an As dangling bond (backed by one Al, one Ga and one In) near the interface of Al2O3 on As-terminated In0.5Ga0.5As(001), 1.0 Å into the In0.5Ga0.5As from interface 2, the lower As-terminated (001) face of In0.5Ga0.5As against Al2O3, total charge 0, reaction: As-H + H′2 → As-H′ + HH′ by RPBE (remark: one path at one site in one model; an end point may not be fully relaxed; not checked against measurements) => reaction energy (final less initial state) 0.00 eV
Te at the Σ5 (210)[001] symmetric tilt grain boundary in fcc Ag, one solute atom per 0.75 nm² by r²SCAN (remark: this method missed its lab check) => segregation energy from a substitutional site in bulk Ag (negative if bound) (most stable site) -0.62 eV
Pca2₁ ZrO2, (111) film, -2% biaxial strain, single domain, axis 1 = long axis, axis 3 ∥ P (fluorite reference) by LDA (remark: not checked against measurements) => elastic constant C44 90 GPa, elastic constant C55 103 GPa, elastic constant C66 141 GPa
pristine Mo(110), surface Mo atom (bonded to 10 Mo, and to 2 C of the adsorbate; 0.2 Å above the adsorbate-free surface's top heavy atom) beside intact adsorbed pyrrole, coverage 0.89 × 10¹⁴ cm⁻² by r2SCAN ΔSCF on r2SCAN+rVV10 geometries (remark: its lab check passed, but had no case like this) => core-level Mo 3d5/2 binding energy (from the Fermi level, calibrated to one measured line) 227.99 eV, core-level Mo 3d5/2 binding-energy shift (relative to the substrate's own line) 0.09 eV, initial-state part of the Mo 3d5/2 shift (relative to the substrate's own line) 0.23 eV, final-state (screening) part of the Mo 3d5/2 shift (relative to the substrate's own line) -0.14 eV
aniline adsorbed on β-Si3N4(0001) with 6.0 NH2 and 6.0 NH per nm², associative (non-dissociative) adsorption at 0.67 nm⁻² by r2SCAN+rVV10 => deformation energy of the surface 0.06 eV, deformation energy of the adsorbate 0.02 eV, interaction energy of the deformed adsorbate and surface -0.75 eV, nonlocal dispersion term of the adsorption energy -0.30 eV
gaseous RhF(NH2), name: amidofluororhodium by binary-encounter-Bethe (BEB) theory on Hartree-Fock orbitals with an ωB97M-V threshold (remark: not checked against measurements; its ionization threshold is unsure; Hartree-Fock's electronic state may differ from DFT's; a ground state's spin is unsure) => peak total electron-impact ionization cross section 8.10 Å², electron energy at the peak of the ionization cross section 92 eV
CH3CH2CHC adsorbed on Ni(111) by optB88-vdW//rev-vdW-DF2 (remark: the same calculation in rev-vdW-DF2 missed its lab check) => formation energy (against CH4(g) and H2(g)) 2.93 eV
CF4 on amorphous HfO2 with 6.7 OH/nm², associative (non-dissociative) adsorption at 0.84 nm⁻² by ωB97M-V//r2SCAN+rVV10 (remark: not checked against measurements; one small patch, and a learned potential made the glass) => adsorption energy (negative if bound) -0.38 eV
the aqueous cleavage of the Si-H bond of Si(GeH3)2(SiH3)-H (a cluster model of SiGe) by water, 3 further explicit waters, in pure water, associative path by ωB97M-V/SMD//B3LYP-D4 (remark: this method missed its lab check; the change with temperature is unreliable) => Gibbs energy barrier at 80 °C (largest rise from the reactants or any minimum reached first) 151.5 kJ/mol, log10 of the Eyring rate per bond in s⁻¹ (80 °C, in pure water) -9.5, Gibbs energy barrier at 160 °C (largest rise from the reactants or any minimum reached first) 165.4 kJ/mol, log10 of the Eyring rate per bond in s⁻¹ (160 °C, in pure water) -7.0
free-standing (01-11) film of 6 cation layers cut from hexagonal (P-3m1) La2O3, indexed on a 3.9 × 3.9 × 6.1 Å cell, 2×1 cell, with 3 × (O replaced by NH) on each face per 55 Å² cell by r2SCAN+rVV10 (remark: the same calculation in HSE06 missed its lab check; sensitive to the arrangement of H; the k-mesh can miss a band edge) => ionisation energy (from the bulk band edge, mean of both faces) 5.19 eV
the intermediate in the aqueous cleavage of the Si-F bond of Si(SiH3)3-F (a cluster model of silicon after a halogen's etch) by water, 6 further explicit waters, in pure water, associative path; at this point: adduct by B3LYP-D4/C-PCM => Si-F distance (bond to the leaving group) 1.723 Å, Si-O distance (new bond) 2.425 Å, angle between the new bond and the bond to the leaving group 178 degrees
CHCC* → CH* + C2* on Al/Co-terminated CoAl(110) by rev-vdW-DF2 (remark: this method missed its lab check; the barrier may be too low, as DFT didn't follow the whole path) => activation barrier from the adsorbed reactant 0.77 eV
hydroxylated (0001) surface of α-Al2O3, carrying 15.3 bridging OH per nm², with 5.8 HCl per nm² adsorbed, reaction HCl(g) → HCl(surface, split or whole), lateral cell area of 1.37 nm² by rev-vdW-DF2//r2SCAN+rVV10 (remark: not checked against measurements) => mean reaction energy (from zero up to this coverage) -0.65 eV, mean reaction energy (from 4.4 per nm² up to this coverage) -0.56 eV
amorphous indium gallium zinc oxide with an atomic ratio of In:Ga:Zn = 1:2:1, In atom (bonded to 5 O; to 6 O without the defect; 3.91 Å from the defect) at an O vacancy (charge 0; the missing O was bonded to 3 Ga; nearest metals Ga at 1.5 Å, Ga at 1.7 Å, Ga at 2.6 Å, Ga at 3.4 Å and Zn at 3.4 Å) by r²SCAN (remark: not checked against measurements; a learned potential made the glass; with the core hole its sign may differ) => initial-state In 1s binding-energy shift (relative to its element's mean in the defect-free film) 0.20 eV, initial-state In 1s binding-energy shift (relative to the same atom without the defect) 0.29 eV
a single F adatom on bare GaN(10-10) by rev-vdW-DF2 (remark: not checked against measurements) => adsorption energy from the free atom (negative if bound) -3.879 eV
otherwise hydrogen-covered silicon (001)-(2×1) surface, reaction SiH2CH3* + H* → SiH2* + CH4(g) (elimination from an adsorbed fragment; the group's CH3 leaves with the other site's H) at the two atoms of one dimer (Ge-SiH2CH3 and Ge-H), 2.36 nm² slab cell by r2SCAN+rVV10 (remark: not checked against measurements) => reaction energy (to the separated products, at the best site found) 0.95 eV
aqueous cleavage of the Si-O bond of SiF2-O in the ring SiF2O(SiH2O)3 (a cluster model of SiO2) by HF2⁻, associative pathway, 3 additional explicit waters, etchant concentration 1 mol/L by r2SCAN-D4/SMD//B3LYP-D4 (remark: this method missed its lab check; in ωB97M-V/SMD it lies below a neighboring minimum, so is no barrier from that side) => Gibbs energy of the third transition state relative to the separated reactants (H transfer, 25 °C) -25.0 kJ/mol
the gas-phase dissociative ionization e⁻ + GaH2Me → GaHMe + H⁺ + 2 e⁻ by B2GP-PLYP-D3(BJ)//ωB97X-D3(BJ) (remark: not checked against measurements) => thermochemical threshold energy at 0 K 16.93 eV
CH3CH2CHC(a) → CH3CHCHC(a) + H(a) on CoSi(100)-Co/Si by r2SCAN+rVV10//rev-vdW-DF2 (remark: the same calculation in rev-vdW-DF2 missed its lab check; the slab's lower magnetic state isn't used) => activation barrier from the adsorbed reactant 0.48 eV
gas-phase reaction Al(CH3)3 + SiH(OSiH3)3 → Al(Si(OSiH3)3)(CH3)2 + CH4, second reactant: a molecular model of a hydride; surface modeled: silica by transition-state theory with Eckart tunneling on PBE0-D3(BJ)//ωB97X-D3(BJ) (remark: not checked against measurements) => log10 of the rate constant in cm³ molecule⁻¹ s⁻¹ (100 °C, high-pressure limit) -30.5, log10 of the rate constant in cm³ molecule⁻¹ s⁻¹ (200 °C, high-pressure limit) -27.2, log10 of the rate constant in cm³ molecule⁻¹ s⁻¹ (300 °C, high-pressure limit) -25.0, log10 of the rate constant in cm³ molecule⁻¹ s⁻¹ (400 °C, high-pressure limit) -23.4
rhombohedral LaAlO3 in R-3c, interstitial Na by r²SCAN => Bader charge of the Na atom (defect charge +1) 0.81 e
gas-phase reaction SiF3N(CH3)2 → SiF3NCH3 + CH3 by a collision-limit estimate on ωB97M(2)//PBE0-D3(BJ) with Lindemann falloff (remark: not checked against measurements) => log10 of an upper bound on the rate constant in s⁻¹ (300 °C, in 100 Pa of N2) -15.0
HBr + Mo(O)2(OH)(OMo(O)2(OH)) → Mo(O)2Br(OH) + Mo(O)2(OH)2 (in water), 1 mol dm⁻³ in pure water, undissociated forms, no explicit solvent by ωB97M-V/C-PCM//B3LYP-D4 (remark: checked against only a few measurements) => Gibbs energy of reaction at 25 °C -19.6 kJ/mol
alpha-TeO2 in P41212, Al on Te's site by r²SCAN => distance from the Al atom to its nearest neighbour, O (charge -1) 1.74 Å, displacement of the Al atom from the lattice site (charge -1) 0.50 Å, distance from the Al atom to its nearest neighbour, O (charge -3) 1.77 Å, displacement of the Al atom from the lattice site (charge -3) 0.32 Å
transition state for diffusion of B into the ferromagnetic Co(0001) surface, 2.1 boron atoms nm⁻², on the path linking the energetically preferred shallow (≤ 2.15 Å) and deeper (2.15–4.3 Å) subsurface positions by rev-vdW-DF2 => largest displacement of a host atom 0.34 Å, strain energy of the host lattice 1.86 eV
a-InGaZnO4 model prepared by cooling at 3 K/ps, O atom (bonded to 1 Ga and 3 Zn; 3.10 Å from the defect) at an O vacancy holding one H (charge -1; as H on metal; the missing O was bonded to 2 Ga and 1 Zn; nearest metals Ga at 1.6 Å, Zn at 1.7 Å, Ga at 2.1 Å, Ga at 3.1 Å and Zn at 3.5 Å) by LAK on r2SCAN geometries (remark: such values missed their lab check; a learned potential made the glass; it may ionize in a larger cell; metals trap two of the electrons, and in HSE06 such forms are almost never as stable as charge +1; the sign means little, as η is near 1) => quadrupole coupling C_Q of ¹⁷O 1.73 MHz
Zr(cyclo[CCHCHCHCH]) adsorbed on Si-terminated ZrSi2(021) (axes c < a < b) by rev-vdW-DF2 => net Bader charge on the adsorbate -0.05 e, work function change on adsorption (one adsorbate per 0.92 nm²) -0.98 eV, highest harmonic wavenumber of the adsorbate 3140 cm-1
copper dialuminide (CuAl2) in I4/mcm, no. 140, Ge diffusing by the vacancy mechanism, substitutional on the Al site, paired with V_Al by RPBE on r2SCAN geometries (remark: not checked against measurements; activation energies built on it missed their lab check) => migration barrier (along [001]) 0.62 eV, upper bound on the migration barrier (within the (110) plane) 0.71 eV, upper bound on the migration barrier (in all three dimensions) 0.94 eV, top of the highest hop in which the guest moves (above the lowest guest-vacancy pair) 0.62 eV
O vacancy with added 2 F near the interface of orthorhombic Hf0.5Zr0.5O2(100) on amorphous SiO2, located 0.3 Å inside the orthorhombic Hf0.5Zr0.5O2 layer from interface 1 by HSE (remark: one site in one model; shallow levels aren't counted; the defect moves or rebonds away from this site) => stable charge with the Fermi level at the VBM of orthorhombic Hf0.5Zr0.5O2 2 e, stable charge with the Fermi level at the CBM of orthorhombic Hf0.5Zr0.5O2 0.00 e
perovskite SrTiO3, (111) film clamped to the lattice of CaRuO3, space group P-1 by LDA (remark: not checked against measurements) => strain energy relative to the stress-free cell 60.2 meV per formula unit, mean in-plane stress (positive if tensile) -8.3 GPa, imposed biaxial strain (positive if tensile) -2.11 %
V_O near the SiO2/Si0.75Ge0.25(110) interface, Si0.75Ge0.25 strained to Si, at a depth of 3.4 Å in amorphous SiO2 from interface 2, 2-fold coordinated by Si by HSE (remark: one site in one model; this method missed its lab check) => isotropic Si-29 hyperfine coupling of the atom with the most spin (charge state +1) -1074.9 MHz
zirconium(IV) silicate (ZrSiO4) in I41/amd, no. 141, As(O) by G0W0 from r2SCAN + r2SCAN relaxation energies (remark: an unsure finite-size correction; the host's gap may be too narrow; not converged with the cell's size; not checked against measurements) => transition level above valence band (+5/+3) 2.63 eV, transition level above valence band (+3/+1) 3.04 eV